Simulation summary

Within r²SCAN+U, Mn9 O20 Ti1 (C2/m, No. 12) is found to have a dNN(Mn–O) of 1.90 Å and a dNN(Ti–O) of 1.95 Å.
Sc2CoAs (P21/m) was studied in r²SCAN, where its dNN(Co–As) equals 2.49 Å and its dNN(Sc–Co) equals 2.61 Å.
C6H4CuN2O10 (C2/c, No. 15) was studied in r²SCAN+U+rVV10, where its dNN(O–H) equals 0.97 Å, its dNN(O–N) equals 1.23 Å, its dNN(C–O) equals 1.24 Å, its nearest-neighbour C–C distance equals 1.40 Å and its dNN(Cu–O) equals 1.98 Å.
KAlTiO4 (P31c) was studied in r²SCAN, where its dNN(Al–O) equals 1.75 Å, its dNN(Ti–O) equals 1.80 Å and its dNN(K–O) equals 2.95 Å.
Ga2 S1 Te2 (Imm2, No. 44) was studied in r²SCAN+rVV10, where its dNN(Ga–S) equals 2.23 Å and its dNN(Ga–Te) equals 2.63 Å.
Within r²SCAN+U+rVV10, Br6 Cs2 Ni1 Rb1 (P-3m1, No. 164) is found to have a dNN(Ni–Br) of 2.54 Å, a dNN(Rb–Br) of 3.35 Å and a dNN(Cs–Br) of 3.61 Å.
In2 Sc4 Zr1 (P-1, No. 2) was studied in r²SCAN, where its dNN(Sc–In) equals 2.97 Å and its dNN(Zr–In) equals 3.03 Å.
N6 Na3 Np1 Pa2 (C2/m, No. 12) was studied in r²SCAN, where its dNN(Np–N) equals 2.23 Å, its dNN(Pa–N) equals 2.27 Å and its dNN(Na–N) equals 2.66 Å.
Ca1 Cl6 Hg1 K2 (R3, No. 146) was studied in r²SCAN+rVV10, where its dNN(Hg–Cl) equals 2.64 Å, its dNN(Ca–Cl) equals 2.69 Å and its dNN(K–Cl) equals 3.08 Å.
Zr5TaSi4 (P4/m) was studied in r²SCAN, where its nearest-neighbour Si–Si distance equals 2.44 Å, its dNN(Zr–Si) equals 2.73 Å and its dNN(Ta–Si) equals 2.75 Å.
Sc3NiRh (P21/m) was studied in r²SCAN, where its nearest-neighbour Ni–Ni distance equals 2.34 Å, its dNN(Sc–Ni) equals 2.54 Å and its dNN(Sc–Rh) equals 2.72 Å.
Mg2 Mo1 O7 Se1 (P21, No. 4) was studied in r²SCAN, where its dNN(Se–O) equals 1.71 Å, its dNN(Mo–O) equals 1.75 Å and its dNN(Mg–O) equals 1.99 Å.
Within r²SCAN+U, AgV2(PO4)(P2O7) (C2/c) is found to have a dNN(P–O) of 1.51 Å, a dNN(V–O) of 1.91 Å and a dNN(Ag–O) of 2.46 Å.
Within r²SCAN, Na5Gd4Si4O16F (I-4) is found to have a dNN(Si–O) of 1.62 Å, a dNN(Gd–O) of 2.29 Å, a dNN(Na–O) of 2.37 Å and a dNN(Gd–F) of 2.54 Å.
Within r²SCAN, Hf5 In1 Mn4 (P4/mmm, No. 123) is found to have a dNN(Hf–Mn) of 2.68 Å and a dNN(Hf–In) of 3.09 Å.
Within r²SCAN, Ba1 K2 O4 Ru1 (I-4m2, No. 119) is found to have a dNN(Ru–O) of 1.88 Å, a dNN(K–O) of 2.56 Å and a dNN(Ba–O) of 2.86 Å.
Within r²SCAN, Al1 Ge5 Mn6 Y1 (P-6m2, No. 187) is found to have a nearest-neighbour Ge–Ge distance of 2.53 Å, a dNN(Mn–Ge) of 2.55 Å, a dNN(Mn–Al) of 2.58 Å and a dNN(Y–Ge) of 2.88 Å.
Within r²SCAN, Ca3AgSn3 (C2/m) is found to have a dNN(Ag–Sn) of 2.77 Å, a nearest-neighbour Sn–Sn distance of 2.86 Å, a dNN(Ca–Sn) of 3.24 Å and a dNN(Ca–Ag) of 3.29 Å.
Al1 F6 K1 Mn1 (Pnma, No. 62) was studied in r²SCAN+U, where its dNN(Al–F) equals 1.80 Å, its dNN(Mn–F) equals 2.03 Å and its dNN(K–F) equals 2.67 Å.
Mn2TaTe3 (P21/m) was studied in r²SCAN+rVV10, where its dNN(Mn–Te) equals 2.65 Å and its dNN(Ta–Te) equals 2.83 Å.
Within r²SCAN, Ba2 Ga1 Pd6 Sn1 (C2/m, No. 12) is found to have a dNN(Pd–Ga) of 2.52 Å, a dNN(Pd–Sn) of 2.64 Å and a dNN(Ba–Pd) of 3.26 Å.
Within r²SCAN, Zr5InSb3 (P63/mcm) is found to have a dNN(Zr–In) of 2.89 Å, a dNN(Zr–Sb) of 2.93 Å and a nearest-neighbour Zr–Zr distance of 2.95 Å.
Fe2 Rb2 S4 U1 (C2/m, No. 12) was studied in r²SCAN, where its dNN(Fe–S) equals 2.32 Å, its dNN(U–S) equals 2.77 Å and its dNN(Rb–S) equals 3.31 Å.
Within r²SCAN, Ni2 Rh1 Te2 (P21/m, No. 11) is found to have a dNN(Ni–Te) of 2.50 Å and a dNN(Rh–Te) of 2.57 Å.